Computed values

r2SCAN+rVV10 predicts that SiC2N4(100) [Pn-3m] on top of Ga3PO7(11-20) [R3m] has a minimum atom–atom distance between film and substrate of 1.66 Å.